Simulation summary

When KInSnS4 (trigonal) is measured, the density is 3.4399 g/cm³ (X-ray density). KInSnS₄ (No. 11) was studied in r²SCAN+rVV10, where its density equals 3.61 g/cm³, its energy above competing phases equals -30 meV/atom and its cohesive energy equals 3.68 eV/atom. Ge₃B₄O₁₂ (No. 146) was studied in PBE, where its density equals 1.33 g/cm³, its energy above competing phases equals 15 meV/atom and its cohesive energy equals 5.86 eV/atom. Within r2SCAN, Ti₃ZnAl₆ (No. 65) is found to have a density of 3.99 g/cm³, an energy above competing phases of 6 meV/atom, a cohesive energy of 4.15 eV/atom and a states at Fermi level of 0.41 per eV per atom. Ba2SrCr2O8 (P1) was studied in r²SCAN+U, where its density equals 5.03 g/cm³ and its energy above competing phases equals 7 meV/atom. Within r²SCAN+rVV10, Cs₄BiSbCl₁₂ (No. 123) is found to have a density of 3.83 g/cm³, an energy above competing phases of -16 meV/atom and a cohesive energy of 3.08 eV/atom. AuGaCl₄ (No. 2) was studied in rev-vdW-DF2, where its density equals 4.05 g/cm³. Within r2SCAN, SrLuCuCoO₅ (No. 99) is found to have a density of 7.18 g/cm³ and a cohesive energy of 5.49 eV/atom. Li3NdBi2 (P-3m1) was studied in r2SCAN, where its density equals 6.80 g/cm³, its energy above competing phases equals -20 meV/atom and its states at Fermi level equals 0.02 per eV per atom. Within r2SCAN, SrTa₄O₁₁ (No. 65) is found to have a density of 7.47 g/cm³, an energy above competing phases of 38 meV/atom and a cohesive energy of 7.24 eV/atom. Experimentally, SrHBr (P4/nmm) has a density of 4.24 g/cm³ (PbFCl type). SrHBr (strontium hydride bromide) (No. 129) was studied in r2SCAN, where its density equals 4.28 g/cm³, its energy above competing phases equals -46 meV/atom and its cohesive energy equals 3.43 eV/atom. SiAsH (No. 198) was studied in r²SCAN+rVV10, where its density equals 3.39 g/cm³, its energy above competing phases equals 54 meV/atom and its cohesive energy equals 3.43 eV/atom. Ni2Zr3Ta2O13 (Cm) was studied in PBE, where its density equals 5.96 g/cm³, its energy above competing phases equals 98 meV/atom, its cohesive energy equals 6.85 eV/atom and its states at Fermi level equals 0.09 per eV per atom. In the lab, CoAl (Pm-3m) shows a density of 6.14 g/cm³ (B2, from lattice parameters). Within r2SCAN, B2 cobalt monoaluminide (No. 221) is found to have a density of 6.27 g/cm³, an energy above competing phases of -99 meV/atom, a cohesive energy of 4.70 eV/atom and a states at Fermi level of 0.18 per eV per atom. Within r2SCAN, Lu₂HfRe₅Al (No. 164) is found to have a density of 15.65 g/cm³, a cohesive energy of 6.68 eV/atom and a states at Fermi level of 0.60 per eV per atom. Ca₂Mn₂Ni₁₅ (No. 166) was studied in r2SCAN, where its density equals 7.37 g/cm³, its energy above competing phases equals 33 meV/atom, its cohesive energy equals 4.33 eV/atom and its states at Fermi level equals 0.94 per eV per atom. Within r2SCAN, NiPtAl (No. 164) is found to have a density of 11.86 g/cm³, an energy above competing phases of 62 meV/atom, a cohesive energy of 5.34 eV/atom and a states at Fermi level of 0.44 per eV per atom. Within r2SCAN, Ba₃V₂S₈ (No. 166) is found to have a density of 3.74 g/cm³, an energy above competing phases of -19 meV/atom and a cohesive energy of 4.71 eV/atom. CsCo₂F₇ (No. 26) was studied in r²SCAN+U, where its density equals 4.29 g/cm³ and its energy above competing phases equals 15 meV/atom. Within r2SCAN, Pb₃Ta₄O₁₃ (No. 160) is found to have a density of 8.70 g/cm³ and a cohesive energy of 6.50 eV/atom. HfV₂S₄ (No. 53) was studied in r2SCAN, where its density equals 5.34 g/cm³, its energy above competing phases equals 17 meV/atom and its cohesive energy equals 5.45 eV/atom. CdSnS2 (R-3m) was studied in r2SCAN, where its density equals 5.45 g/cm³ and its energy above competing phases equals 105 meV/atom. Within PBE, NaAgCrO₄ (No. 82) is found to have a density of 3.27 g/cm³ and a cohesive energy of 4.39 eV/atom. As measured, Mn2O3 (bixbyite, Tl2O3 type, Ia-3) has a density of 5.032 g/cm³ (298 K, X-ray density). Within r²SCAN+U+rVV10, Mn₂O₃ (dimanganese trioxide) (No. 148) is found to have a density of 5.16 g/cm³ and an energy above competing phases of 18 meV/atom. Fe₂Hf₃Ta₂O₁₃ (No. 12) was studied in PBE, where its density equals 7.50 g/cm³, its energy above competing phases equals 98 meV/atom, its cohesive energy equals 6.97 eV/atom and its states at Fermi level equals 0.24 per eV per atom. In experiments on Lu2S3 (rhombohedral, R-3c), the density is 6.26 g/cm³ (298 K). Within r2SCAN, Lu₂S₃ (lutetium(III) sulfide) (No. 62) is found to have a density of 7.29 g/cm³, an energy above competing phases of 56 meV/atom and a cohesive energy of 5.77 eV/atom. Within r2SCAN, Th₂ReC₃ (No. 71) is found to have a density of 11.76 g/cm³, a cohesive energy of 7.32 eV/atom and a states at Fermi level of 0.55 per eV per atom. Within r2SCAN, W₃Ir (No. 223) is found to have a density of 19.88 g/cm³, an energy above competing phases of 139 meV/atom, a cohesive energy of 7.77 eV/atom and a states at Fermi level of 0.84 per eV per atom. perovskite potassium vanadium trifluoride was studied in r2SCAN, where its density equals 3.47 g/cm³, its energy above competing phases equals -31 meV/atom and its cohesive energy equals 4.73 eV/atom. Within r²SCAN+U, CrTiO₄ (No. 31) is found to have a density of 4.17 g/cm³, an energy above competing phases of 86 meV/atom and a states at Fermi level of 0.08 per eV per atom. Within r2SCAN, Fe₃CoB₄ (No. 25) is found to have a density of 7.06 g/cm³, an energy above competing phases of 15 meV/atom, a cohesive energy of 5.69 eV/atom and a states at Fermi level of 0.44 per eV per atom. Na₂ZrGeSe₄ (No. 13) was studied in r²SCAN+rVV10, where its density equals 4.70 g/cm³, its energy above competing phases equals 13 meV/atom and its cohesive energy equals 4.09 eV/atom. Within PBE, Ta9Os9Rh2 (I4/m) is found to have a density of 18.31 g/cm³, an energy above competing phases of -3 meV/atom, a cohesive energy of 8.33 eV/atom and a states at Fermi level of 0.57 per eV per atom.